DFT results

We ran DFT (PBEsol) on NaHgP in P6<sub>3</sub>mc and found that its bulk modulus K is 33 GPa.

When Ca2Cu3O4Cl2 in I4/mmm is calculated with SevenNet-0 (machine-learned potential), the bulk modulus K is 65 GPa.